Computed values

Calculations on titanium(IV) nitrate [P2$_1$/c] with r2SCAN+rVV10 yield a modulus of elasticity in shear of 7 GPa and a modulus of elasticity of 19 GPa.
With r2SCAN+rVV10, we obtain for KY$_2$AgTe$_4$ [Cmcm] a modulus of elasticity in shear of 18 GPa and a modulus of elasticity of 47 GPa.
With DFT-r2SCAN, we obtain for Ta$_2$B$_2$C [R$\bar{3}$m] a modulus of elasticity in shear of 213 GPa and a modulus of elasticity of 525 GPa.
With DFT-r2SCAN, we obtain for BBO [R$\bar{3}$] a modulus of elasticity in shear of 17 GPa and a modulus of elasticity of 46 GPa. In the lab, BaB2O4 (β, R3) shows a Young's modulus of 30 GPa. In the lab, BaB2O4 (phase not stated) shows a shear modulus of 11 GPa.
Calculations on In$_2$GaN$_3$ [P6$_1$] with DFT-r2SCAN yield a modulus of elasticity in shear of 71 GPa and a modulus of elasticity of 184 GPa.
Calculations on Ga7NbO12 [P-1] with DFT-r2SCAN yield a modulus of elasticity in shear of 78 GPa and a modulus of elasticity of 203 GPa.
With DFT-r2SCAN, we obtain for La$_{10}$Ru$_7$Rh$_3$Si$_{10}$ [P$\bar{4}$m2] a modulus of elasticity in shear of 43 GPa and a modulus of elasticity of 108 GPa.
With DFT-r2SCAN, we obtain for IrTaO$_4$ [I4$_1$md] a modulus of elasticity in shear of 87 GPa and a modulus of elasticity of 236 GPa.
With DFT-r2SCAN, we obtain for ordered AuGa$_{0.5}$Al$_{1.5}$ [Pn$\bar{3}$m] a modulus of elasticity in shear of 38 GPa and a modulus of elasticity of 103 GPa.
With r2SCAN+U, we obtain for NaLaCo2O5 [P212121] a modulus of elasticity in shear of 50 GPa and a modulus of elasticity of 132 GPa.
Calculations on Tl$_3$TaTe$_4$ [Pnma] with r2SCAN+rVV10 yield a modulus of elasticity in shear of 6 GPa and a modulus of elasticity of 17 GPa.
With DFT-r2SCAN, we obtain for Bi2MgO6 [Pnma] a modulus of elasticity in shear of 39 GPa and a modulus of elasticity of 92 GPa.
With r2SCAN+rVV10, we obtain for Sr$_2$IrAl [R3m] a modulus of elasticity in shear of 10 GPa and a modulus of elasticity of 27 GPa.
With DFT-r2SCAN, we obtain for V9S16 [C2/m] a modulus of elasticity in shear of 17 GPa and a modulus of elasticity of 42 GPa.
With r2SCAN+rVV10, we obtain for Na2ScInS4 [P2/m] a modulus of elasticity in shear of 36 GPa and a modulus of elasticity of 89 GPa.
Calculations on NbGe2 [P6222] with r2SCAN+rVV10 yield a modulus of elasticity in shear of 120 GPa and a modulus of elasticity of 288 GPa.